Simulation summary

Crystal & Space group & Method & ΔHf [eV/atom] \\
\hline
Zr₅S₉F₂ & C2/m & r2SCAN+rVV10 & -2.05 \\
IrFeMn₄ & P4mm & r2SCAN & -0.12 \\
Eu₃Si₂Se₆ & C2/m & r2SCAN+rVV10 & -1.45 \\
AuTlCl₂ & C2/m & r2SCAN+rVV10 & -0.73 \\
Zn2Ni3FeO8 & C2/m & r2SCAN & -1.36 \\
Bi₆Pd₇La₆ & Cm & r2SCAN & -1.02 \\
Ir₂Se₂BrCl & Pmc2₁ & r2SCAN+rVV10 & -0.43 \\
GaCsSe₃ & P2₁/c & PBE & -0.80 \\
FeTiH₆ & F4̄3m & PBE & -0.14 \\
SiClF3 & Cmc21 & r2SCAN+D4 & -2.90 \\
AgSr₂O₃ & Immm & r2SCAN & -2.11 \\
Fe₂OCl₄ & Cmc2₁ & PBE+U & -1.18 \\